Calculated properties

Calculations on the lithium-copper pair (Li(Zn)–Cu(Zn)) in zincite (zinc monoxide) (charge 0, spin 1, about Cs symmetry, nucleus: Cu with 4 O at 1.85 to 1.92 Å, part of the defect and with the most spin) with DD-PBE0 on HSE06 geometries (remark: not checked against measurements) yield an e²Qq/h for ⁶³Cu of 57.1 MHz. With r2SCAN on HSE06 geometries, we obtain for the copper-carbon pair (Cu(i)–C(O)) in monoclinic hafnium(IV) oxide in No. 14 (charge 0, spin 1/2, on the O site with 4 Hf at a mean 2.20 Å, about C1 symmetry, nucleus: Cu with 1 C at 1.87 Å, 2 O at 1.91 to 1.98 Å and 3 Hf at 2.59 to 2.72 Å, part of the defect, 1.87 Å from the atom with the most spin) (remark: not checked against measurements; the sign means little, as η is near 1) an e²Qq/h for ⁶³Cu of 46.6 MHz. Calculations on Cu on Y's site in cubic Y2O3 in Ia-3 (charge +2, spin 1, on the Y site with 6 O at a mean 2.28 Å, about C1 symmetry, nucleus: Cu with 4 O at 1.85 to 1.90 Å, part of the defect, 3.05 Å from the atom with the most spin) with PBEsol on HSE06 geometries (remark: not checked against measurements; a lower, rearranged state exists) yield an e²Qq/h for ⁶³Cu of 67.9 MHz. Calculations on the copper-sulfur pair (Cu(i)–S(O)) in alpha-quartz silicon(IV) oxide in No. 154 (charge 0, spin 1/2, about C1 symmetry, nucleus: Cu with 2 O at 2.15 to 2.22 Å, 1 S at 2.22 Å and 1 Si at 2.26 Å, part of the defect and with the most spin) with r2SCAN on HSE06 geometries (remark: not checked against measurements; this charge is never the stable one) yield an e²Qq/h for ⁶³Cu of -20.8 MHz.